Calculated properties

| Crystal | System | Method | Remark | Result |
|---|---|---|---|---|
| NH2O⁻-induced Si–H bond rupture in Si(SiH3)(OH)2-H (a molecular model of silicon) in aqueous media | 3 further explicit waters, etchant at 1 mol/L, associative path | DLPNO-CCSD(T)/CBS//B3LYP-D4 plus ωB97M-V/SMD solvation | this method missed its lab check; a lower path may exist | Gibbs energy barrier at 25 °C (largest rise from the reactants or any minimum reached first) 76.4 kJ/mol; log10 of the Eyring rate per bond in s⁻¹ (25 °C, 1 mol/L of etchant) -0.6 |
| ClO⁻ oxidation of the germanium–hydrogen bond of GeH2(GeH3)-H, a cluster representing germanium, in aqueous medium | 3 further explicit waters, etchant at 1 mol/L, one-step oxidation | r²SCAN-D4/SMD//B3LYP-D4 | this method missed its lab check; B3LYP-D4 and ωB97M-V disagree, so the saddle may be misplaced; only the oxidant's O transfer was searched, and its Cl transfer may be much faster; ωB97M-V's barriers for Ge and SiGe are far above those from measured etch rates | Gibbs energy barrier at 25 °C (largest rise from the reactants or any minimum reached first) 79.1 kJ/mol; log10 of the Eyring rate per bond in s⁻¹ (25 °C, 1 mol/L of etchant) -1.1 |
| the aqueous cleavage of the Si-Si bond of SiH2-SiH2 in the ring SiH2(SiH2)5 (a cluster model of amorphous silicon) by HF2⁻ | 3 further explicit waters, etchant at 1 mol/L, an alternative to the lowest path found, associative path | PBE0-D3(BJ)/SMD//B3LYP-D4 | this method missed its lab check | Gibbs energy barrier at 25 °C (largest rise from the reactants or any minimum reached first) 116.5 kJ/mol |
| H3PO4-mediated Si–O bond cleavage of Si(OH)3-OH in water | 2 further explicit waters, etchant at 1 mol/L, an alternative to the lowest path found, associative path | r²SCAN-D4/SMD//B3LYP-D4 | this method missed its lab check | Gibbs energy barrier at 25 °C (largest rise from the reactants or any minimum reached first) 44.7 kJ/mol |
| aqueous-phase Ge–Ge cleavage reaction of GeH2(GeH3)-GeH3 (a cluster model for Ge) with F⁻ | 6 further explicit waters, etchant at 1 mol/L, direct path with no adduct | LC-ωPBE-D3(BJ)/SMD//B3LYP-D4 | this method missed its lab check; ωB97M-V's barriers for Ge and SiGe are far above those from measured etch rates | Gibbs energy barrier at 25 °C (largest rise from the reactants or any minimum reached first) 157.0 kJ/mol; log10 of the Eyring rate per bond in s⁻¹ (25 °C, 1 mol/L of etchant) -14.7 |
| cleavage of the Si–Cl bond in the Si(SiH3)3–Cl cluster model of halogen-etched silicon by HF2⁻ in aqueous solution | 4 further explicit waters, etchant at 1 mol/L, associative path | ωB97M-V/C-PCM//B3LYP-D4 | this method missed its lab check; rough, as its top isn't a saddle | Gibbs energy barrier at 25 °C (largest rise from the reactants or any minimum reached first) 20.2 kJ/mol; log10 of the Eyring rate per bond in s⁻¹ (25 °C, 1 mol/L of etchant) 9.3 |
| the aqueous cleavage of the Si-N bond of SiF3-NHSi(OH)3 (a cluster model of silicon nitride) by F⁻ | 3 further explicit waters, etchant at 1 mol/L, an alternative to the lowest path found, associative path | r²SCAN-D4/SMD//B3LYP-D4 | this method missed its lab check; ωB97M-V's Si-N barriers are far below those from measured etch rates | Gibbs energy barrier at 25 °C (largest rise from the reactants or any minimum reached first) 60.1 kJ/mol |
| aqueous cleavage of the Ge-N bond of Ge(OH)3-NHGeH3 (a cluster model of germanium oxynitride) by H2O2 (keeping its O-O bond) | 3 further explicit waters, etchant at 1 mol/L, associative path | ωB97M-V/C-PCM//B3LYP-D4 | this method missed its lab check | Gibbs energy barrier at 25 °C (largest rise from the reactants or any minimum reached first) 64.8 kJ/mol; log10 of the Eyring rate per bond in s⁻¹ (25 °C, 1 mol/L of etchant) 1.4 |